DFT results

## TaRhPtZn (#119)
DFT (PBEsol) results
bulk modulus: 246 GPa

## ZrZnSb2 (#38), cell parameters taken from ZrAlSb2
DFT (PBEsol) results
DOS near EF (about ±0.2 eV): 0.638 states/eV per atom
orientationally averaged unscreened plasma frequency: 4.947 eV
directionally averaged resistivity–mean free path product: 12.83 10⁻¹⁶ Ω m²

## TaRu2Co (P4/mmm)
HSE06 hybrid DFT results
computed VBM–CBM gap: 0.00 eV

## LuBiO3 (#148)
TASK results
computed VBM–CBM gap: 3.87 eV

## Ta3Cr5 (#123)
PET-OMat-S (machine-learned potential) results
C44: 64.27 GPa
polycrystalline Poisson's ratio ν (Hill average): 0.343
polycrystalline longitudinal sound velocity: 5.185 km s⁻¹
speed of sound (shear waves, polycrystal): 2.534 km s⁻¹
elastic Debye temperature θD: 351.1 K

## Ti2WAl5 (#25)
rev-vdW-DF2 results
DOS near EF (about ±0.2 eV): 0.574 states/eV per atom

## CoSn2 (cobalt distannide) (#140)
DFT (PBEsol) results
phonon contribution to the basal-plane electrical resistivity at 300 K: 10.88 uOhm cm
c-axis ρe-ph at 300 K: 23.14 uOhm cm
electron-phonon coupling strength λ: 0.245
mean free path of electrons at 300 K: 11.56 nm

## CaSnO3 (calcium metastannate) (#63), +2% uniaxial deformation along [100]
r2SCAN meta-GGA results
strain energy Es: 5.062 meV per atom
applied uniaxial stress (σ > 0 for tension): 6.583 GPa